crystal & space group & case & functional & remark & result \\
\hline
Cl_O defect in a-Ga-Zn-O (Ga/Zn = 1/5) & - & n-type limit (E_F at the CBM), chemical potentials set by ½Cl2 and ½O2, original first shell of the O site: Ga at 1.82 Å, Zn at 1.94, 2.07 and 2.11 Å & HSE06 (relaxed in HSE06) & a learned potential made the glass; not checked against measurements; one site in one model & charged-state formation energy (q = +1) 2.39 eV \\
clean (10-10)-oriented AlN surface & - & surface Al atom (bonded to 3 N, and to N of the adsorbate; level with the adsorbate-free surface's top heavy atom) beside intact adsorbed pyridine, θ = 1.08 nm⁻² & HSE06 ΔSCF on r2SCAN+rVV10 geometries & its lab check passed, but had no case like this; its calibration, in a metal, may not carry over & E_B(Al 2p3/2) (adsorbate-free surface E_vac = 0, calibrated to one experimental line) 77.86 eV \\
iridium & No. 225 & freestanding 0.68-nm-thick (110)-oriented thin film, slab of 5 atomic layers, ordered O adlayer (9.5 atoms/nm²) on the top surface, 300 K, transport along [1-10] & PBEsol on rescaled r2SCAN geometries & not checked against measurements & width-normalised Sharvin conductance G_Sh/W 10.6 G₀/nm; area-specific ballistic conductance G_bal/A 1.21 ×10¹⁵ S/m²; ballistic G/A as a fraction of the bulk value 0.591; ratio of electrical conductivity to that of the bulk for a common constant relaxation time 0.340 \\
clean (001)-oriented C54 TiSi2 surface & - & B atom (in B2H6; bonded to 4 H, and to Ti of the surface) of reacted B2H6 (rearranged), θ = 0.64 nm⁻² & r2SCAN ΔSCF on r2SCAN+rVV10 geometries & not checked against measurements; the thin slab distorts; the surface is metastable, as it has a lower form; other products may be lower & chemical shift of the boron 1s binding energy relative to B with 4 H and one B as neighbours in B2H6 vapour after adding the work function of the surface without adsorbate -3.99 eV; initial-state part of the B 1s XPS chemical shift relative to boron with 4 H and one B as bonded neighbors in B2H6 vapor (work function of the surface before adsorption added) -0.83 eV; B 1s final-state shift vs. B bonded to 4 H and one B in gas-phase B2H6 after addition of the adsorbate-free substrate's work function -3.16 eV \\
clean Si0.75Ge0.25(001)-2×1 & - & reaction GeH4(g) → GeH3* + H* (dissociative adsorption) at the two atoms of one dimer (bare Si and bare Si), 2.41 nm² cell & transition-state theory on HSE06-D3(BJ)//r2SCAN+rVV10 & r2SCAN+rVV10 missed its lab check on barriers; one random arrangement of the alloy & log10 r (r in s⁻¹ per free site), from the gas phase at 1 Torr and 400 °C 3.5; log10 r (r in s⁻¹ per free site), from the gas phase at 1 Torr and 600 °C 3.4; log10 r (r in s⁻¹ per free site), from the gas phase at 1 Torr and 800 °C 3.4; log10 r (r in s⁻¹ per free site), from the gas phase at 1 Torr and 1000 °C 3.4; log10 k_ads→TS (k in s⁻¹) at 400 °C 8.5; log10 k_ads→TS (k in s⁻¹) at 600 °C 9.4 \\
fluorine-terminated m-HfO2(-111) with a F surface density of 18.3 nm⁻² & - & ligand transfer F* + AlCl(CH3)2 → Cl* + AlF(CH3)2, which hands Cl to a top Hf atom (originally bonded to 5 F and 3 O), 1.31 nm² surface cell & r2SCAN+rVV10 & not checked against measurements; the ligand ends on another atom; the starting site has a lower form; the surface is metastable, as it has a lower form & energy of the separated products relative to the separated reactants 0.13 eV; desorption energy of the volatile product 1.18 eV \\
O at the (11-21)[1-100] symmetric tilt grain boundary in hcp Ru & - & interstitial, 2.39 solute atoms per nm² & DFT-r2SCAN & - & minimum O-Ru internuclear distance 1.92 Å; Q_Bader of solute O -1.00 e; extra boundary-normal displacement of the grains compared with the clean boundary (positive = expansion) 0.15 Å \\
ZnInGaO4 & R3m & Y on Zn's site, ordered model, charge +1, no free-carrier scattering, 1e20 defects/cm³ & r2SCAN + T-matrix and Boltzmann transport & this method missed its lab check on dopants that give free carriers; the real, disordered material conducts heat much less well & ⟨τ_ph-def⁻¹⟩ at 0.5 THz (mass difference only) 0.00068 ns⁻¹; ⟨τ_ph-def⁻¹⟩ at 1 THz (mass difference only) 0.012 ns⁻¹; ⟨τ_ph-def⁻¹⟩ at 1.5 THz (mass difference only) 0.075 ns⁻¹; ⟨τ_ph-def⁻¹⟩ at 2 THz (mass difference only) 0.38 ns⁻¹; ⟨τ_ph-def⁻¹⟩ at 3 THz (mass difference only) 5.9 ns⁻¹; ⟨τ_ph-def⁻¹⟩ at 4 THz (mass difference only) 14 ns⁻¹ \\
amorphous carbon-doped silicon oxide (SiCOH) with a methyl/Si molar ratio of two thirds (represented by Si27C18O45H54) & - & one CO molecule & r2SCAN on r2SCAN+rVV10 geometries & not checked against measurements; the glass is a bond-switching model; in some cells a lower path may be missing, or the top is approximate, as no saddle converged, or one of the path's saddles is unconfirmed, so the barrier may be too low & median percolation barrier for permeation through 5 glass cells, each measured from the free gas 0.33 eV; median of E_TS − E_min for diffusion over 5 cells (TS: highest point of the easiest path through the glass, min: lowest-energy site) 0.38 eV \\
bare W(110) & - & Hf atom (in Cl3Hf; bonded to 3 Cl, and to 4 W of the surface) of the adsorbed product of the step HfCl4 → HfCl3* + Cl*, coverage 0.88 per nm² & r2SCAN ΔSCF on r2SCAN+rVV10 geometries & its lab check passed, but had no case like this; its calibration, in a metal, may not carry over; the product may have lower forms; less sure for a transition metal in a compound & Hf 4f7/2 binding energy (referenced to the Fermi level, calibrated to one measured line) 15.38 eV \\
gallium(III) arsenide & No. 216 & Cu_i at the Ga-terminated core of the 90° Shockley partial, Burgers vector 1/6⟨112⟩, line along ⟨110⟩, glide plane (111), core structure: glide set, with the double-period reconstruction, one defect per 16.0 Å of line & DFT-r2SCAN & this method missed its lab check in Si; includes the potential of a charged line, which depends on the cell & defect–dislocation interaction energy, attraction counted as positive, Fermi energy 0.21 eV above the valence band edge 0.98 eV; defect–dislocation interaction energy, attraction counted as positive, Fermi energy 0.82 eV above the valence band edge 0.98 eV \\
gas-phase reaction [Li(NMe2)]2 → 2 Li(NMe2) & - & - & r2SCAN-D4//PBE0-D3(BJ) & not checked against measurements & enthalpy of dissociation at 298 K 224.2 kJ mol⁻¹ \\
dissociative (e,2e) reaction of gas-phase GaH(OH2) leading to neutral Ga(OH2) and the H⁺ ion & - & - & B2GP-PLYP-D3(BJ)//ωB97X-D3(BJ) & not checked against measurements & thermodynamic threshold (T = 0 K) 16.36 eV \\
one Pb atom on free-standing monolayer 1H-MoS2 with one S vacancy in the upper face & - & - & HSE06+rVV10 on r2SCAN+rVV10 geometries & not checked against measurements; assumes that the spin changes freely & crossing barrier from the upper face to the lower face, with the landed adatom as initial state 7.71 eV; through-sheet diffusion barrier from below, starting at the landing site 5.86 eV \\
zinc-blende aluminium phosphide & No. 216 & Na_Al, N_defect = 1e20 cm^-3, charge state -2, free-carrier scattering omitted & r2SCAN + T-matrix and Boltzmann transport & this method missed its lab check on dopants that give free carriers; the defect's scattering is probably a little low & κ_L at 200 K 65.1 W/m·K; κ_L at 400 K 37.0 W/m·K; κ_L at 600 K 26.6 W/m·K \\
an isolated pair of neutral Kr and Zr atoms & - & lowest electronic state found, relative to the separate atoms & scalar-relativistic LDA & not checked against measurements & two-body interaction energy at 0.3 Å separation 9062.4 eV; two-body interaction energy at 0.35 Å separation 6052.9 eV; two-body interaction energy at 0.4 Å separation 4215.2 eV; two-body interaction energy at 0.45 Å separation 3069.5 eV; two-body interaction energy at 0.5 Å separation 2235.9 eV; two-body interaction energy at 0.6 Å separation 1197.9 eV \\
reaction Ti(CH3)(Cp)* → Ti(CH3)* + (Cp)* on N/Ti-terminated TiN(100) & - & - & harmonic transition-state theory on RPBE//rev-vdW-DF2 & only an estimate, as no saddle converged & base-10 logarithm of the forward reaction rate constant in s⁻¹ at 200 °C -14.4; base-10 logarithm of the forward reaction rate constant in s⁻¹ at 300 °C -9.6; base-10 logarithm of the forward reaction rate constant in s⁻¹ at 400 °C -6.1; log10 of the reverse rate constant in s⁻¹ at 300 °C, per site at unit coverages 8.0 \\
the gas-phase dissociation Zn(OtBu)2 → Zn(OtBu) + OtBu & - & - & B2GP-PLYP-D3(BJ)//ωB97X-D3(BJ) & not checked against measurements & BDE(0 K) 3.77 eV \\
isolated system of one neutral barium atom and one neutral lanthanum atom & - & most stable electronic state found & scalar-relativistic r2SCAN & - & energy of the next electron configuration found above the lowest at 0.35 Å separation 0.80 eV; energy of the next electron configuration found above the lowest at 0.4 Å separation 0.31 eV; energy of the next electron configuration found above the lowest at 0.45 Å separation 0.98 eV; energy of the next electron configuration found above the lowest at 0.7 Å separation 0.15 eV; energy of the next electron configuration found above the lowest at 0.8 Å separation 0.76 eV; energy of the next electron configuration found above the lowest at 1.2 Å separation 0.57 eV \\
a Si dangling bond (backed by three O) near the interface of SiO2 on the polar faces of 4H-SiC & - & 4.6 Å into the amorphous SiO2 from interface 1, the Si face, (0001), of 4H-SiC against SiO2 & HISS & one site in one model; the same calculation in HSE06 missed its lab check & effective correlation energy U_eff at charge state 0 1.22 eV \\
the reaction Ti(C2H5)Br3* → Ti(C2H4)Br3* + H* on Al-terminated γ-TiAl(110) & - & - & harmonic transition-state theory on RPBE//rev-vdW-DF2 & further bonds break past the saddle & base-10 logarithm of the forward reaction rate constant in s⁻¹ at 200 °C 4.4; base-10 logarithm of the forward reaction rate constant in s⁻¹ at 300 °C 5.9; base-10 logarithm of the forward reaction rate constant in s⁻¹ at 400 °C 7.0; log10 of the reverse rate constant in s⁻¹ at 300 °C, per site at unit coverages 7.4 \\
amorphous In-Ga-Zn oxide (In:Ga:Zn = 10:1:1) & - & O atom (bonded to 2 In and 1 Ga; to 3 In and 1 Ga without the defect; 2.27 Å from the defect) at an O vacancy (charge +2; the missing O was bonded to 2 In and 1 Ga; nearest metals In at 2.0 Å, In at 2.2 Å, Ga at 2.3 Å, In at 3.6 Å and Zn at 3.8 Å) & HSE06 on r2SCAN geometries & such values missed their lab check; a learned potential made the glass; includes a lasting rearrangement of the glass & NQCC C_Q for ¹⁷O 6.07 MHz \\
t-tellurium & - & O_i, μ_i = μ_i(pure element) for every species & rev-vdW-DF2 with HSE06 band edges & an unsure finite-size correction; a lower state may be missing; not checked against measurements & formation energy with the Fermi level at midgap -0.56 eV; equilibrium charge state for a mid-gap Fermi level 0.00 e \\
polar Pca2₁ Hf0.5Zr0.5O2 containing Gd on 6.25% of cation sites together with compensating O-site vacancies on 1.56% of O sites & - & epitaxially strained to the (111) plane of the polar phase at -3% biaxial strain, in its own lowest-energy orientation, single Hf15Zr15Gd2O63 SQS & HSE06 on r2SCAN+rVV10 geometries & not checked against measurements; 4f levels left out & offset of the highest occupied level from that of the polar Pca2_1 film, aligned at the anions 0.00 eV; conduction band minimum relative to that of the polar Pca21 film (aligned at the anions) 0.01 eV \\
gas-phase reaction SiMe3(vinyl) → SiHMe3 + C2H2 & - & - & PBE0-D3(BJ) & - & absolute value of the TS imaginary frequency 585 cm⁻¹; C-H distance of the breaking bond at the TS 1.281 Å; Si-C distance of the breaking bond at the TS 3.088 Å; R_TS(Si-H) for bond formation 1.677 Å \\
AgLi2Sn & No. 225 & structure optimized with r2SCAN & r2SCAN+SOC + Boltzmann transport with a constant mean free path & the same calculation in r2SCAN missed its lab check; the lattice has imaginary phonons at 295 K in one or more functionals & single-band carrier concentration at 295 K from the absolute value of the mean R_H 8.53 ×10²² cm⁻³; ratio of Hall mobility to mean free path (in nm) at 295 K 0.687 cm²/(V s) \\
AA-stacked bilayer WSe2 (parallel, AbA AbA) & - & with +4% biaxial strain applied, stacking notation starts at the bottom, capitals mark anions & HSE06-D3(BJ) on r2SCAN+rVV10 geometries & not checked against measurements; sensitive to the layer spacing, which this method didn't relax & energy relative to AbA BcB stacking 153.98 meV per unit cell \\
gas-phase reaction Al(N(CH3)2)3 → Al(CH3NCH2)(N(CH3)2)2 + H & - & - & rev-vdW-DF2//PBE0-D3(BJ) & not checked against measurements & molar enthalpy of reaction at 298 K 368.0 kJ mol⁻¹ \\
an isolated pair of neutral Li and Co atoms & - & lowest electronic state found, spin-unrestricted & scalar-relativistic r2SCAN & - & total spin squared ⟨S²⟩ at an interatomic distance of 1.3 Å 2.08; total spin squared ⟨S²⟩ at an interatomic distance of 1.4 Å 2.07; total spin squared ⟨S²⟩ at an interatomic distance of 1.5 Å 2.05; total spin squared ⟨S²⟩ at an interatomic distance of 1.6 Å 2.04; total spin squared ⟨S²⟩ at an interatomic distance of 1.8 Å 2.05; total spin squared ⟨S²⟩ at an interatomic distance of 2 Å 2.06 \\
gaseous GeMe3(CH2tBu) & - & name: trimethyl(neopentyl)germane & ωB97M-V//ωB97X-D3(BJ) & - & C 2p character of the orbital vacated on vertical ionization 69 %; Ge 4p character of the orbital vacated on vertical ionization 17 %; H 1s character of the orbital vacated on vertical ionization 10 %; rms radius of the hole orbital for vertical ionization 2.1 Å \\
HfO2:Ti (Pca2₁, Ti on 6.25% of cation sites) & - & epitaxially strained to the (001) plane of the polar phase at -2% biaxial strain, in its own lowest-energy orientation, single Hf30Ti2O64 SQS & DFT (LDA) & not checked against measurements & min(a_pc, b_pc, c_pc) 4.859 Å; intermediate pseudo-cubic cell parameter 5.067 Å; max(a_pc, b_pc, c_pc) 5.185 Å \\
gas-phase dipolar dissociation e⁻ + AuCl(PH3) → AuCl⁻ + PH3⁺ + e⁻ & - & - & B2GP-PLYP-D3(BJ)//ωB97X-D3(BJ) & not checked against measurements & thermodynamic threshold (T = 0 K) 10.08 eV \\